{"compound": "LaZn2Ga2", "space_group": "I4/mmm, #139", "method": "r2SCAN meta-GGA", "resistivity times mean free path along worst axis [×10⁻¹⁶ Ω m²]": 17.3}
{"compound": "Ba2Ni2Ga3", "space_group": "C2/m, #12", "method": "r2SCAN meta-GGA", "resistivity times mean free path along worst axis [×10⁻¹⁶ Ω m²]": 24.9}
{"compound": "Pd12PtAu3", "space_group": "P4/mmm, #123", "method": "r2SCAN meta-GGA", "resistivity times mean free path along worst axis [×10⁻¹⁶ Ω m²]": 11.0, "spin polarisation of current [%]": 25}
{"compound": "Sc4Pt9Al24", "space_group": "P-1, #2", "method": "r2SCAN meta-GGA", "resistivity times mean free path along worst axis [×10⁻¹⁶ Ω m²]": 59.1}
{"compound": "VMnPd4", "space_group": "Pmmm", "method": "r2SCAN meta-GGA", "resistivity times mean free path along worst axis [×10⁻¹⁶ Ω m²]": 27.8}
{"compound": "Zr6CO2", "space_group": "P-31m, #162", "method": "r2SCAN meta-GGA", "resistivity times mean free path along worst axis [×10⁻¹⁶ Ω m²]": 17.4}
{"compound": "Zr2NiSi", "space_group": "P2_1/m, #11", "method": "r2SCAN meta-GGA", "resistivity times mean free path along worst axis [×10⁻¹⁶ Ω m²]": 23.4}
{"compound": "Sc3Hf2Zr", "space_group": "P21/m", "method": "r2SCAN meta-GGA", "resistivity times mean free path along worst axis [×10⁻¹⁶ Ω m²]": 19.5}
{"compound": "Hf5AgSn3", "space_group": "P6_3/mcm, #193", "method": "r2SCAN meta-GGA", "resistivity times mean free path along worst axis [×10⁻¹⁶ Ω m²]": 46.8}
{"compound": "Y2ZrRu", "space_group": "Imm2, #44", "method": "r2SCAN meta-GGA", "resistivity times mean free path along worst axis [×10⁻¹⁶ Ω m²]": 19.7}
{"compound": "CaPtSb", "space_group": "Pnma, #62", "method": "r2SCAN meta-GGA", "resistivity times mean free path along worst axis [×10⁻¹⁶ Ω m²]": 27.4}
{"compound": "CaLaNi4Si2", "space_group": "P-6m2, #187", "method": "r2SCAN meta-GGA", "resistivity times mean free path along worst axis [×10⁻¹⁶ Ω m²]": 61.8}
{"compound": "Sr2Rh4AuSb3", "space_group": "P-4m2, #115", "method": "r2SCAN meta-GGA", "resistivity times mean free path along worst axis [×10⁻¹⁶ Ω m²]": 33.4}
{"compound": "Ni3Au2Zn4", "space_group": "C2/m, #12", "method": "r2SCAN meta-GGA", "resistivity times mean free path along worst axis [×10⁻¹⁶ Ω m²]": 13.6}
{"compound": "Nb3BP", "space_group": "Cmcm, #63", "method": "r2SCAN meta-GGA", "resistivity times mean free path along worst axis [×10⁻¹⁶ Ω m²]": 15.5}
{"compound": "Hf4AlSi4", "space_group": "C2/m", "method": "r2SCAN meta-GGA", "resistivity times mean free path along worst axis [×10⁻¹⁶ Ω m²]": 23.9}
{"compound": "Ag2Ga3Sn", "space_group": "Cmcm, #63", "method": "r2SCAN meta-GGA", "resistivity times mean free path along worst axis [×10⁻¹⁶ Ω m²]": 16.5}
{"compound": "Mg2PtSi", "space_group": "P6_3/mmc, #194", "method": "r2SCAN meta-GGA", "resistivity times mean free path along worst axis [×10⁻¹⁶ Ω m²]": 55.7}
{"compound": "NbCuGa", "space_group": "P2_1/m, #11", "method": "r2SCAN meta-GGA", "resistivity times mean free path along worst axis [×10⁻¹⁶ Ω m²]": 21.6}
{"compound": "V4W2C3As3", "space_group": "C2/c, #15", "method": "r2SCAN meta-GGA", "resistivity times mean free path along worst axis [×10⁻¹⁶ Ω m²]": 15.3}
{"compound": "Ni5GeAs2", "space_group": "Immm, #71", "method": "r2SCAN meta-GGA", "resistivity times mean free path along worst axis [×10⁻¹⁶ Ω m²]": 16.2}
{"compound": "Rb2MgZn3F12", "space_group": "R-3m, #166", "method": "r2SCAN meta-GGA", "resistivity times mean free path along worst axis [×10⁻¹⁶ Ω m²]": 117, "spin polarisation of current [%]": -100}
{"compound": "Ta2BS", "space_group": "P6_3/mmc, #194", "method": "r2SCAN meta-GGA", "resistivity times mean free path along worst axis [×10⁻¹⁶ Ω m²]": 18.3}
{"compound": "Ni3Pt", "space_group": "Pmmn, #59", "method": "r2SCAN meta-GGA", "resistivity times mean free path along worst axis [×10⁻¹⁶ Ω m²]": 13.0, "spin polarisation of current [%]": 50}